| Crystal | System | Method | Remark | Unrelaxed removal energy of neutral Al (all atoms fixed) [eV] |
|---|---|---|---|---|
| hydroxylated α-Al2O3(0001), with 15.3 bridging OH per nm² | recoil ejection of Al from the surface, kick along the outward normal to the Al atom, which has 6 Al-O bonds to the surface and lies 1.76 Å below the highest atom, 1.37 nm² cell at 0 K | r²SCAN+rVV10 on r²SCAN geometries | not checked against measurements | 17.55 |